Simulation summary

Calculations on FeZn6 (Fm-3m) with r2SCAN yield a B_0 of 95 GPa.
With r2SCAN, we obtain for TcCo5Al2 (I4/mmm) a computed bandgap energy of 0.00 eV.
Calculations on the (1 0 3) facet of Li2ZnSnS4 (I-42m) with r2SCAN+rVV10 yield a surface energy γ of 0.76 J/m^2.
Calculations on a N_O center in Cu2GeO3 (Cc) with the study of a defect (r2SCAN, against HSE06's band edges) yield a dopant defect formation energy with E_F at the centre of the gap of 1.76 eV.
With the study of a defect (r2SCAN+rVV10, against HSE06's band edges), we obtain for a Zn_i center in ordered Bi2Te1.5Se1.5 (R3m) a ΔH_f of the defect at E_F = E_VBM + E_g/2 in its most favorable growth limit of 0.45 eV and a formation energy of the interstitial with the Fermi level at midgap, referenced to the pure element of -0.47 eV.
With r2SCAN, we obtain for SrAg2Ga (Pnma) an average volume per atom of 22.6 Å³/atom.
Calculations on the (111) surface of CsPbBr3 (Pnma) with r2SCAN+rVV10 yield a surface energy γ of 0.27 J/m^2.
With r2SCAN, we obtain for a P_i center in thortveitite-type scandium digermanate a ΔV_rel(P_i) of 11.7 Å^3 and a net cell magnetic moment change ΔM for one added P atom of 1 μ_B.
Calculations on CaGaAlSe4 (P4/nbm) with r2SCAN+rVV10 yield an average volume per atom of 24.8 Å³/atom.
Calculations on the (3 1 1) facet of half-Heusler MgPdSb with r2SCAN yield a surface energy γ of 1.04 J/m^2.
With r2SCAN, we obtain for the (113) surface of Pt5CdSi (P4/mmm) a workfunction of 5.09 eV.
Calculations on ScCuSi (Pnma) with r2SCAN yield a B_0 of 121 GPa.
Calculations on Cr11Si24Sb (F222) with r2SCANh yield a density ρ of 5.25 g/cm3 and an E_compound − E_competing phases of 263 meV/atom.
Calculations on BaSeF (C2/m) with r2SCAN+rVV10 yield an average volume per atom of 24.1 Å³/atom.
With r2SCAN, we obtain for Ba2Mg6Ge3 (P-62m) a density ρ of 3.67 g/cm3, an E_compound − E_competing phases of 49 meV/atom, an atomization energy per atom of 2.77 eV per atom and a N(E_F) of 0.36 per eV per atom.
With LDA, we obtain for the (210) surface of ZrOs (Pm-3m) a surface energy γ of 2.95 J/m^2.
Calculations on the (0001) facet of HfCl (hafnium(I) chloride) (R-3m) with r2SCAN yield a r2SCAN E_ad(OOH) of 5.191 eV.
With r2SCAN, we obtain for SrCaBe4N4 (P-3m1) a density ρ of 3.79 g/cm3, an E_compound − E_competing phases of 193 meV/atom and an atomization energy per atom of 4.88 eV per atom.
Calculations on Al2GeO5 (Pnnm) with r2SCAN yield a position of the hole polaron level relative to the valence band edge of 2.70 eV and an E_ST(h⁺) of 1.081 eV.
With r2SCAN, we obtain for the (1 0 0) facet of La2Ru3Ga9 (Cmcm) a surface energy γ of 1.38 J/m^2.
Calculations on Zn5TeSe4 (I-4) with r2SCAN+rVV10 yield a net spin moment of 0.00 Bohr magnetons per atom.
Calculations on the (0 1 0) facet of PtGeS (Pca21) with r2SCAN+rVV10 yield an ionization energy of 5.87 eV.
With r2SCAN+rVV10, we obtain for the (1 0 1) facet of KCaBr3 (potassium calcium bromide) (Pnma) a surface energy γ of 0.34 J/m^2.
With r2SCAN, we obtain for the (110) surface of Sr2ThO4 (Pbam) a surface energy γ of 1.00 J/m^2.